1. BaPt4In6(100) [I-42m], film 10.6 angstroms in thickness: hybrid DFT (HSE06) calculated E_gap 0.00 eV
2. VCrFeSi(110) [F-43m], film 8.0 angstroms in thickness: rMS-RPBEl (remark: doubtful) calculated E_gap 0.00 eV
3. RbAgO2 [Cmcm]: DFT (r2SCAN) calculated E_gap 1.42 eV
4. CsNaPtAs2(100) [Cmcm], film 6.8 angstroms in thickness: HISS calculated E_gap 1.47 eV
5. Zr3ScCo8Al4 [Pm-3m]: hybrid DFT (HSE06) calculated E_gap 0.00 eV
6. GeSi5C2(11-20) [P3m1], film 8.4 angstroms in thickness: WC calculated E_gap 0.00 eV
7. Cu2Al3(11-20) [P-3m1], film 4.1 angstroms in thickness: hybrid DFT (HSE06) calculated E_gap 0.00 eV
8. CaAg2In [Fm-3m]: r²SCAN-L calculated E_gap 0.00 eV